formula  symmetry  functional  result
Cd₄Sb₂O₉  P-3c1, #165  r²SCAN  bulk modulus 144 GPa
inverse perovskite Ca₃SnO  -  AFQMC on the volume (against r2SCAN)  correction by AFQMC to the volume 0.0 %